First-principles data

When ordered PbS0.5Te0.5(001) in C2/m, no. 12 (14.3 Å thin film) is calculated with hybrid DFT (HSE06), the mean nearest-neighbor separation is 2.900 Å, the distance between the top and bottom atomic planes of the slab is 13.44 Å and the shortest nearest-neighbor distance is 2.753 Å.
We ran r2SCAN+D3(BJ)-ATM on Ba8IrO2 in P-1, no. 2 and found that its mean density of states in a window of roughly ±0.4 eV centred on E_F is 0.841 states/eV per atom.
When TiNi6Ge in P4/mmm, no. 123 is calculated with HISS, the mean density of states in a window of roughly ±0.4 eV centred on E_F is 0.223 states/eV per atom.
When a neutral Ag-on-Li antisite in LiIr2AgO6 in R3 (40-atom cell) is calculated with DFT (LDA), the mean density of states in a window of roughly ±0.4 eV centred on E_F is 0.668 states/eV per atom.
We ran hybrid DFT (HSE06) on Ag4Si2TeSe5 in Cm and found that its calculated VBM–CBM gap is 0.81 eV.
When In(Ag) (11-fold site) in La2Ag3Cu2 in C2/m, no. 12 (1-in-12 replacement) is calculated with r2SCAN+SOC (remark: doubtful: it includes the strain energy of another functional's geometry), the substitution energy E_sub is -0.40 eV.
When P(O) in CuO in P4_2/mmc, no. 131 (25% P-doped) is calculated with PBEsol+DMFT, the max. long-lived d moment (PM state) is 0.008 μ_B and the largest unscreened (instantaneous) d-shell local moment is 0.476 μ_B.
We ran hybrid DFT (HSE06) on the (110) surface of HfZr2Ag in P4/mmm (6.7 Å film) and found that its mean density of states in a window of roughly ±0.2 eV centred on E_F is 0.989 states/eV per atom.
When RuCo2Ni2Al5(010) in Amm2, no. 38 (8.0 Å thin film) is calculated with vdW-DF2, the work function is 5.03 eV.
We ran DFT (LDA) on I(Te) (site 1 of 3) in Ba2AlTe4 in P2_1/m, no. 11 (1-in-16 replacement) (remark: doubtful: it includes the strain energy of another functional's geometry) and found that its substitution energy E_sub is -0.50 eV.
When WSTe(001) in F-43m, no. 216 (10.2 Å thin film) is calculated with r2SCAN+D3(BJ), the surface energy γ is 0.64 J/m2.
When VMoF6 in R-3, no. 148 is calculated with DFT-PBEsol, the elastic stiffness constant C44 is 47.70 GPa, the maximum site-projected spin moment is 1.852 μ_B, the VRH Poisson's ratio is 0.124, the isotropic aggregate V_P is 3.901 km s⁻¹, the S-wave velocity of the polycrystalline material is 2.556 km s⁻¹ and the Debye characteristic temperature from elastic data is 351.7 K.
We ran hybrid DFT (HSE06) on a neutral B interstitial in V2Pd2C in R-3m (35-atom cell) and found that its mean density of states in a window of roughly ±0.4 eV centred on E_F is 0.605 states/eV per atom.
We ran N12 on Pb(Al) in Ga2AlSb3 in P31m, no. 157 (1-in-6 replacement) (remark: doubtful) and found that its substitution energy E_sub is 0.89 eV.
When the (10-10) surface of ScAgGa in P-62m (6.4 Å film) is calculated with r2SCAN+D3(BJ), the work function is 3.94 eV.
When HfCu2Al(10-10) in P6_3/mmc, no. 194 (7.2 Å thin film) is calculated with DFT-PBEsol, the mean density of states in a window of roughly ±0.2 eV centred on E_F is 0.555 states/eV per atom.